DFT results

According to r2SCAN on HSE06 geometries, a pair made of a N-on-B antisite defect and a N-on-B antisite defect in h-BN (at the measured lattice, charge -1, spin 1/2, about C1 symmetry, nucleus: B with 3 N at 1.43 to 1.44 Å, 2.43 Å from the atom with the most spin) (remark: a lower, rearranged state exists; in a test radical the isotropic part was over 25% off the all-electron value) has an isotropic ¹¹B hyperfine coupling a of 14.3 MHz and an axial ¹¹B hyperfine coupling b (A∥ = a + 2b) of 1.92 MHz.